Y3Pt7Ga4 (C2/m) | DFT (r2SCAN) | optical reflectivity R at 450 nm 50 % | optical reflectivity R at 550 nm 50 % | optical reflectivity R at 633 nm 50 % | optical reflectivity R at 650 nm 50 %